Calculated properties

FePb4S2Te3 in #107
functional: GGA-PBEsol
electronic density of states near the Fermi level (within about 0.2 eV): 0.653 states/eV per atom
spin polarization near the Fermi level: -88.61 %
max. atomic spin moment ms: 3.269 Bohr magnetons

MgLa2CrO6 in #148, +1.6% biaxial strain in the (0001) plane
functional: PBEsol+DMFT
largest long-lived d-shell local moment in the paramagnetic state: 1.955 Bohr magnetons
max. instantaneous d moment: 2.293 Bohr magnetons

Zr3In2Ga in #123, -2.25% uniaxial strain along [100]
functional: GGA-PBEsol
electronic density of states near the Fermi level (within about 0.2 eV): 0.761 states/eV per atom
E_strain: 4.777 meV atom⁻¹
uniaxial stress (tension positive): -2.927 GPa

Zr4AlIn in #59
functional: r²SCAN
ρ: 6.528 g/cm³
average nearest-neighbour interatomic distance: 2.896 angstrom